When Ga3 Ti1 V2 (space group Cmmm) is calculated with DFT (PBEsol), the calculated bandgap is 0.00 eV.

When NaSnF2I (space group P21/m) is calculated with r²SCANh, the calculated bandgap is 3.73 eV.

When Fe1 Ni2 Pt3 (space group P-1) (C2/m site ordering) is calculated with DFT-LDA, the average DOS within approximately ±0.4 eV of the Fermi level is 1.169 states/eV per atom, the spin polarization near EF is -40.06 % and the maximum site-projected spin moment is 2.924 μ_B.

We ran HSE06 hybrid DFT on B1 Ga3 N3 Sb1 (space group Cm) (under 9 GPa pressure) and found that its average DOS within approximately ±0.2 eV of the Fermi level is 0.170 states/eV per atom.

When Mo5 Nb6 Ti1 (space group Immm) is calculated with SOGGA11, the E_f is -0.11 eV/atom.

When In3 O2 Y9 (space group P-3m1) is calculated with r2SCAN meta-GGA, the cell length a is 6.806 Å, the lattice constant c is 8.368 Å, the density ρ is 5.820 g/cm^3, the nearest-neighbor distance averaged over all atoms is 2.614 Å, the minimum distance from Y to its nearest neighbors is 2.363 Å and the distance from Y to its farthest first-shell neighbor is 2.428 Å.

We ran DFT (PBEsol) on Au3 Mn1 Ti4 (space group P4/mmm) and found that its E_f is -0.41 eV/atom.

We ran HSEsol on Cr1 F6 Hf1 (space group I4/mmm) (nonmagnetic calculation) (remark: doubtful: it includes the strain energy of another functional's geometry) and found that its energy relative to the FM-initialized state is 3163 meV per Cr atom.

When Na1 Rb3 S2 (space group P-4m2) is calculated with PBEsol0, the calculated bandgap is 3.38 eV.

When Tl2PbZn2S4 (space group C2/m) is calculated with r2SCAN meta-GGA, the mean atomic volume is 25.2 Å3/atom.

When Au1 C2 P1 Ta4 (space group P-6m2) is calculated with r2SCAN meta-GGA, the density ρ is 14.30 g/cm^3, the nearest-neighbor distance averaged over all atoms is 2.322 Å, the cell length a is 3.239 Å, the lattice constant c is 12.47 Å and the ⟨dNN⟩ (P site, 6-fold coordination) is 2.542 Å.

When Au1 Rb1 Se1 (space group Cmcm) (biaxially strained by +2% in the (001) plane, cell otherwise fixed) is calculated with DFT (PBEsol), the nearest-neighbor distance averaged over all atoms is 2.780 Å, the minimum distance from Rb to its nearest neighbors is 3.491 Å and the distance from Rb to its farthest first-shell neighbor is 4.147 Å.

We ran rev-vdW-DF2 on Hf1 Se10 W4 (space group P-3m1) and found that its average DOS within approximately ±0.4 eV of the Fermi level is 0.450 states/eV per atom.

When ZnSnSe (space group P3m1) is calculated with OFR2, the average DOS within approximately ±0.2 eV of the Fermi level is 0.339 states/eV per atom and the average band velocity magnitude at EF is 8.351 10⁵ m/s.

We ran r2SCAN meta-GGA on Ge1 Ni1 (space group I4/mmm) and found that its E_f is -0.15 eV/atom.

When Cu2ZnHfS4 (space group I-4) is calculated with PET-OMat-S (machine-learned potential), the isotropic shear modulus μ (Hill approximation) is 21.30 GPa, the Hill-averaged Young's modulus is 58.33 GPa, the second-order elastic constant C11 is 91.90 GPa, the second-order elastic constant C12 is 63.67 GPa, the second-order elastic constant C13 is 65.99 GPa and the second-order elastic constant C33 is 95.16 GPa.

When C13H6Se12 (space group P-1) is calculated with r²SCAN+D3(BJ), the mh* (harmonic average over directions) is 0.903 m_e.

We ran r²SCAN+rVV10 on C8H5IN4 (space group P-1) (under 3 GPa pressure) and found that its mean atomic volume is 10.3 Å3/atom.

We ran rev-vdW-DF2 on As2 Bi1 In1 Se2 Te4 (space group Pm) ((001) biaxial strain, ε = +3%) and found that its mean atomic volume is 29.6 Å3/atom.

We ran PBEsol+DMFT on MnPdPt2Ni2 (space group P2/m) (on the lattice of MnFePt2Ni2) and found that its largest screened d-shell local moment in the paramagnetic phase is 3.692 μ_B and its max. d-shell μ_inst is 3.823 μ_B.

When Hf1 Mn1 O9 Sr3 Ti1 (space group P3m1) (using the Ba3HfTiMnO9 cell parameters) is calculated with r2SCAN meta-GGA, the mh* (harmonic average over directions) is 1.286 m_e and the maximum site-projected spin moment is 2.836 μ_B.

When K2BaPtO4 (space group I-4m2) (+1% biaxial strain in the (001) plane) is calculated with DFT (PBEsol), the mean atomic volume is 17.2 Å3/atom.

We ran DFT-LDA on C1 Hf2 N4 Ti3 (space group I4mm) and found that its average DOS within approximately ±0.2 eV of the Fermi level is 0.361 states/eV per atom.

We ran GFN1-xTB (tight binding) on Pd6 Se1 (space group R-3m) (remark: without LO-TO splitting) and found that its highest-frequency Γ mode without LO–TO splitting is 184 cm⁻¹.

We ran DFT (PBEsol) on Co1 Pt1 Si4 Ti2 (space group Pm) and found that its E_f is -0.59 eV/atom.

When TaWCu2Rh2 (space group Imm2) is calculated with r²SCAN+SOC, the average DOS within approximately ±0.2 eV of the Fermi level is 0.902 states/eV per atom.

We ran r2SCAN meta-GGA on Cl6 Hf1 Ru1 (space group P-31m) (remark: doubtful) and found that its mh* (harmonic average over directions) is 8.684 m_e.

When Ba1 Hg4 Sr2 (space group Immm) is calculated with PET-OMat-S (machine-learned potential) (remark: without LO-TO splitting), the highest-frequency Γ mode without LO–TO splitting is 101 cm⁻¹.

We ran SevenNet-l3i5 (machine-learned potential) on Eu2 F1 H3 (space group P-3m1) and found that its frequency of the lowest Γ-point optical mode (negative values denote imaginary frequencies) is 71.22 cm⁻¹.

We ran DFT (PBEsol) on SrCuO6I (space group P-31c) (-3% biaxial strain in the (0001) plane) (remark: doubtful: the average over energy may be far from the value at the Fermi level itself, and can even change the other way) and found that its average DOS within approximately ±0.4 eV of the Fermi level is 0.559 states/eV per atom.

We ran r²SCAN-L on Pt2 S1 Se5 W1 (space group P3m1) and found that its average DOS within approximately ±0.2 eV of the Fermi level is 0.153 states/eV per atom.

When As1 In3 P1 Sb1 (space group Pm) ((001) biaxial strain, ε = +2%) is calculated with DFT-LDA, the strain energy is 8.127 meV per atom and the mean in-plane stress (negative in compression) is 2.183 GPa.